First-principles data

Formula & Symmetry & System & Functional & Electron affinity [eV] \\
\hline
F$_{6}$KNaTh & P-3 & (01-11) facet, outermost layer F, subsurface KF$_{2}$, from the bulk band edges & r2SCAN & 1.50 \\
Sr2Zn2Sb2O & P63/mmc & (10-11) surface, ending in half a plane of SrZn2 over O, from the bulk band edges & r2SCAN & 2.18 \\
Y(SeO3)F & P21/m & (001) surface, ending in YF over 2 O, from the bulk band edges & HSE06 & 1.12 \\
ordered Hf$_{0.75}$Zr$_{0.25}$O$_{2}$ & I-42m & (001) facet, outermost layer 2 O, subsurface 2 Hf, from the bulk band edges & r2SCAN & 3.30 \\